Pb3CdS4 (space group R-3m) by BEEF-vdW => direction-averaged hole mass mh (harmonic mean) 0.364 m0
Sc2TeSe (space group P63/mmc) by DFT (PBEsol) => E_form -1.5 eV per atom
Ga2TeS4 (space group C2/m) by HSE06+D3 => volume per atom 25 Å3/atom
orthorhombic YAl2B2N5 (space group Imm2) by DFT (PBEsol) => conduction-band effective mass 0.38 m0
In4GaAsSb4 (space group Imm2), at 4.5 GPa by DFT (r2SCAN) (remark: without LO-TO splitting) => top zone-centre optical mode 227 cm^-1
Ca4InGa5Si2 (space group Imm2) by HSE12s => volume per atom 24 Å3/atom
chalcopyrite copper indium telluride, (110) biaxial strain, ε = -1.5% by DFT (r2SCAN) (remark: without LO-TO splitting) => top zone-centre optical mode 176 cm^-1
rhombohedral Sr2AuAs (space group R3m) by evGW0@r2SCAN => calculated Eg^dir 0.976 eV
Ti2AgAl3 (space group P3m1) by DFT (PBEsol) => volume per atom 16 Å3/atom
CdZn4S3Te2 (space group R3m), +0.75% biaxial strain in the (11-20) plane by Stillinger-Weber (force field) => E_strain 1.214 meV atom⁻¹, avg. in-plane stress (+ = tension) 1.057 GPa
tetragonal Mg2PbSe4 (space group I-42m) by DFT (r2SCAN) => theoretical density 4.601 g/cm^3, avg. NN distance rNN 2.589 Å, unit-cell edge length a 5.994 Å, c lattice constant 11.49 Å, Pb-site bond length averaged over the 4 nearest neighbours 2.649 Å
rhombohedral YAsO3 (space group R3m) by DFT (PBEsol) (remark: without LO-TO splitting) => top zone-centre optical mode 731 cm^-1
tetragonal VIr2Zn (space group P4/mmm) by MACE-MPA-0 (machine-learned potential) => single-crystal elastic constant C44 121.7 GPa, VRH Poisson's ratio 0.320, longitudinal wave velocity of the polycrystalline aggregate 4.837 km/s, polycrystalline shear wave velocity 2.491 km/s, Debye characteristic temperature from elastic data 344.2 K
orthorhombic CsAuMgTe2 (space group Cmme) by hybrid DFT (HSE06) => lowest zone-centre optic mode frequency (negative when imaginary) 16.64 cm^-1
rhombohedral Cd2Zn5S5Te2 (space group R3m) by PET-OMat-S (machine-learned potential) => lowest zone-centre optic mode frequency (negative when imaginary) 25.86 cm^-1
rhombohedral Lu2AsBi (space group R-3m), (0001) biaxial strain, ε = +2.4% by hybrid DFT (HSE06) => volume per atom 27 Å3/atom
tetragonal CaZrCo2 (space group P4/mmm) by hybrid DFT (HSE06) (remark: doubtful) => E_form -0.1 eV per atom
rhombohedral CdAl4As4Te (space group R3m) by DFT (r2SCAN) => lowest zone-centre optic mode frequency (negative when imaginary) 30.51 cm^-1, isotropic average of the lattice thermal conductivity tensor at room temperature 12.04 W/m-K, basal-plane (⊥ c) lattice thermal conductivity at room temperature 16.25 W/m-K, orientation-averaged phonon thermal conductivity at room temperature for isotopically pure material 12.11 W/m-K
rhombohedral Nb3C2 (space group R3m) by DFT (PBEsol) => N(E) within ~0.2 eV of EF 0.570 states/eV per atom, isotropic shear modulus μ (Hill approximation) 105.4 GPa, polycrystalline Young's modulus (Hill) 276.9 GPa, single-crystal elastic constant C11 437.2 GPa, single-crystal elastic constant C12 123.9 GPa, single-crystal elastic constant C13 171.7 GPa
YRe2Ga2C (space group P4/mmm) by MACE-MPA-0 (machine-learned potential) => isotropic shear modulus μ (Hill approximation) 71.73 GPa, polycrystalline Young's modulus (Hill) 190.5 GPa, single-crystal elastic constant C11 374.1 GPa, single-crystal elastic constant C12 127.5 GPa, single-crystal elastic constant C13 121.9 GPa, single-crystal elastic constant C33 222.8 GPa
TiTaVRh (space group F-43m) by DFT (r2SCAN) => electron-phonon interaction constant lambda 0.396, electron MFP at room temperature 5.670 nm
tetragonal Cs2Na2OAt2 (space group I4/mmm) by PET-MAD-S 1.6+D3(BJ) (machine-learned potential) => single-crystal elastic constant C11 20.93 GPa, single-crystal elastic constant C12 20.85 GPa, single-crystal elastic constant C13 2.90 GPa, single-crystal elastic constant C33 25.62 GPa, single-crystal elastic constant C44 3.14 GPa
trigonal EuMn2Sb2 (space group P3m1) by DFT (r2SCAN) => N(E) within ~0.2 eV of EF 0.423 states/eV per atom, spin polarization P close to the Fermi level 90.38 %, maximum site-projected spin moment 6.880 Bohr magnetons
La2Sc2Sn2N (space group I4/mmm) by DFT (PBEsol) (remark: doubtful) => phonon contribution to the basal-plane electrical resistivity at room temperature 102.9 uOhm cm, phonon-limited resistivity along the c axis at room temperature 87.35 uOhm cm, electron-phonon interaction constant lambda 0.325, electron MFP at room temperature 2.963 nm